First-principles data

Q: What does r2SCAN give for LaPdScSe3 (P2_1/m)?
A: The interband onset is 0.79 eV, the sunlight absorbed by an opaque piece is 65 %, the daylight through a 10 nm film is 37 %, the width of hyperbolic range is 0.00 eV and the mean interband ε2 from 800 to 2500 nm is 1.9.

Q: What does r2SCAN+U give for SrCu3Pd4O12 (Im-3)?
A: The interband onset is 0.49 eV, the sunlight absorbed by an opaque piece is 59 %, the daylight through a 10 nm film is 33 % and the mean interband ε2 from 800 to 2500 nm is 8.5.

Q: What does r2SCAN give for Pd3PtSe4 (P4_2/m)?
A: The interband onset is 0.42 eV, the sunlight absorbed by an opaque piece is 53 %, the daylight through a 10 nm film is 32 %, the width of hyperbolic range is 0.00 eV and the mean interband ε2 from 800 to 2500 nm is 15.

Q: What does r2SCAN give for Ra2YbB6O12 (R-3)?
A: The interband onset is 1.47 eV, the sunlight absorbed by an opaque piece is 93 %, the daylight through a 10 nm film is 95 %, the width of hyperbolic range is 0.00 eV and the mean interband ε2 from 800 to 2500 nm is 0.38.

Task: estimate the r2SCAN result for Cr2Al (P-3m1).
Answer: interband onset 0.37 eV, sunlight absorbed by an opaque piece 47 %, daylight through a 10 nm film 17 %, width of hyperbolic range 0.00 eV and mean interband ε2 from 800 to 2500 nm 24

Task: estimate the r2SCAN result for Al2SiO (I-42d).
Answer: interband onset 0.82 eV, sunlight absorbed by an opaque piece 56 %, daylight through a 10 nm film 24 %, width of hyperbolic range 0.00 eV and mean interband ε2 from 800 to 2500 nm 3.6

Task: estimate the r2SCAN+rVV10 result for Ba2CuSb2 (C2/m).
Answer: interband onset 0.65 eV, sunlight absorbed by an opaque piece 60 %, daylight through a 10 nm film 30 %, width of hyperbolic range 0.00 eV and mean interband ε2 from 800 to 2500 nm 4.0

Task: estimate the r2SCAN+rVV10 result for SbTeSe (C2/m).
Answer: interband onset 0.34 eV, sunlight absorbed by an opaque piece 50 %, daylight through a 10 nm film 14 %, width of hyperbolic range 0.00 eV and mean interband ε2 from 800 to 2500 nm 12